Simulation summary

## MnNi3Al2 in P-3m1
SevenNet-l3i5 (machine-learned potential) results
lowest zone-center optical phonon frequency (negative if imaginary): 75.81 cm-1

## Sc<sub>3</sub>O<sub>4</sub>At in P4/mmm, No. 123
PET-MAD-S 1.6 (machine-learned potential) results
lowest zone-center optical phonon frequency (negative if imaginary): 35.55 cm-1

## HfVMo2N4 in P3m1
PET-MAD-S 1.6 (machine-learned potential) results
lowest zone-center optical phonon frequency (negative if imaginary): 107.5 cm-1

## BaSrScSbO6 in R3
DFT-PBEsol results
lowest zone-center optical phonon frequency (negative if imaginary): -27.18 cm-1
ε<sub>∞</sub> (isotropic average): 4.418
long-wavelength refractive index n<sub>∞</sub> averaged over polarisation directions: 2.102
birefringence (n<sub>e</sub> − n<sub>o</sub>): -0.008

## HfTaGe in I4/mmm, No. 139
HSE12s results
lowest zone-center optical phonon frequency (negative if imaginary): 97.78 cm-1

## MgY<sub>3</sub>Rh<sub>3</sub>Zn<sub>2</sub> in Amm2, No. 38
PET-MAD-S 1.6 (machine-learned potential) results
lowest zone-center optical phonon frequency (negative if imaginary): 85.25 cm-1

## Tl<sub>2</sub>RbAsF<sub>6</sub> in Fm-3m, No. 225
DFT-PBEsol results
lowest zone-center optical phonon frequency (negative if imaginary): -101.8 cm-1

## CsRbPdSi<sub>2</sub> in P3m1, No. 156
PET-OMat-S (machine-learned potential) results
lowest zone-center optical phonon frequency (negative if imaginary): 25.69 cm-1

## Cr<sub>3</sub>W<sub>3</sub>Ge<sub>2</sub> in R32, No. 155
DFT-HSE06 results
lowest zone-center optical phonon frequency (negative if imaginary): 127.7 cm-1

## Sc<sub>2</sub>CoNiO<sub>6</sub> in P2<sub>1</sub>/c, No. 14
MACE-MPA-0 (machine-learned potential) results
lowest zone-center optical phonon frequency (negative if imaginary): 91.77 cm-1

## Pb<sub>3</sub>Hg<sub>3</sub>S<sub>2</sub>Te<sub>4</sub> in P4mm, No. 99
PET-OMat-S (machine-learned potential) results
lowest zone-center optical phonon frequency (negative if imaginary): -89.52 cm-1

## Ba<sub>2</sub>Fe<sub>2</sub>OSe<sub>2</sub>Cl<sub>2</sub> in I4/mmm, No. 139
DFT-PBEsol results
lowest zone-center optical phonon frequency (negative if imaginary): 57.60 cm-1

## TiCuNiGa in F-43m, No. 216
PET-OMat-S (machine-learned potential) results
lowest zone-center optical phonon frequency (negative if imaginary): 137.0 cm-1

## Hf<sub>2</sub>CSb in P6<sub>3</sub>/mmc, No. 194
SevenNet-0 (machine-learned potential) results
lowest zone-center optical phonon frequency (negative if imaginary): 41.79 cm-1

## Ti<sub>4</sub>PtAl<sub>5</sub> in P4/mmm, No. 123
EAM (force field) results
remark: doubtful: it relaxed to a cell whose proportions differ from the given one's by over 8%
lowest zone-center optical phonon frequency (negative if imaginary): 35.26 cm-1

## Ti<sub>6</sub>Y<sub>2</sub>N in P-3m1, No. 164
HSE03 results
lowest zone-center optical phonon frequency (negative if imaginary): 108.4 cm-1